Calculated properties

Calculations on trigonal CoIr2 [P-3m1] with GGA-PBEsol yield an electronic density of states near the Fermi level (within about 0.2 eV) of 1.067 states/eV per atom, an average vF of 4.672 10⁵ m/s, a degree of spin polarisation around EF of -14.94 % and a maximum local spin moment of 1.434 μ_B.
Calculations on SnCdSTe [R3m] with rev-vdW-DF2 (remark: doubtful) yield an electronic density of states near the Fermi level (within about 0.2 eV) of 0.098 states/eV per atom.
With GGA-PBEsol, we obtain for WMoC [P3m1] (-1.5% uniaxial strain along [1-100]) an electronic density of states near the Fermi level (within about 0.2 eV) of 0.467 states/eV per atom, an average vF of 6.596 10⁵ m/s, a strain energy Es of 4.103 meV/atom and a uniaxial stress (+ tensile, − compressive) of -6.607 GPa.
Calculations on rhombohedral LaCo2Si [R-3m] with optB86b-vdW yield an electronic density of states near the Fermi level (within about 0.2 eV) of 0.841 states/eV per atom and an average vF of 2.418 10⁵ m/s.
With GGA-PBE, we obtain for Li3Ag3Sn2 [Pmm2] an electronic density of states near the Fermi level (within about 0.2 eV) of 0.266 states/eV per atom.
With LDA, we obtain for an atomically thin sheet of NbSSe an electronic density of states near the Fermi level (within about 0.2 eV) of 0.886 states/eV per atom and an average in-plane Young's modulus of the sheet of 92.45 N/m.
With LDA, we obtain for Al4C2Ge [R3m] (at 2 GPa) an electronic density of states near the Fermi level (within about 0.2 eV) of 0.250 states/eV per atom.
With GGA-PBE, we obtain for WC-type NbN [P-6m2] (+3% uniaxial strain along [1-100], other dimensions held) an electronic density of states near the Fermi level (within about 0.2 eV) of 0.115 states/eV per atom, a strain energy Es of 16.67 meV/atom and a uniaxial stress (+ tensile, − compressive) of 15.86 GPa.